Calculated properties

compound; space group; functional; result
SrGe(PO4)2; C2/m; DFT-r2SCAN; energy of formation -2.55 eV/atom
Ga₂Ni₃Sr; P6/mmm; phonons alone in r2SCAN, at 300 K; "mean free path of electrons at 300 K in r2SCAN, with any correction for spin-orbit coupling 13.8 nm; phonon-limited resistivity at 300 K 12.81 μΩ cm"